First-principles data

rock-salt zirconium nitride, Zr-site Ru (RuZr), dopant: Ru, 12.5% / PBEsol / mean density of states in a window of roughly ±0.4 eV centred on EF 0.379 states/eV per atom